When HF on F/Mo(321) at an F precoverage of 10.8 atoms/nm² (1.11 nm² cell) is calculated with optB88-vdW//rev-vdW-DF2 (remark: the same calculation in rev-vdW-DF2 missed its lab check on clean surfaces; it binds differently on the clean surface), the change in adsorption energy from the clean surface (positive if weaker) is 0.27 eV.
We ran optB88-vdW//rev-vdW-DF2 on Ru(C6H6)(chd) adsorbed on Ru(10-15) precovered with 11.8 H per nm² (1.69 nm² cell, chd: 1,3-cyclohexadiene) (remark: the same calculation in rev-vdW-DF2 missed its lab check on clean surfaces; an adsorbed state may be short-lived) and found that its change in adsorption energy from the clean surface (positive if weaker) is 1.44 eV.